DFT results

With r2SCAN+rVV10, we obtain for the reaction SbH3(g) → SbH2* + H* (dissociative adsorption) at the two atoms of one dimer (bare Ge and bare Ge) on otherwise H-covered Si(001) with a (2×1) reconstruction (2.36 nm² surface cell) (remark: this method missed its lab check on barriers) an activation barrier relative to the adsorbed state of 0.46 eV, a transition-state energy relative to the separated reactants of -0.30 eV and a reverse activation energy of 1.94 eV.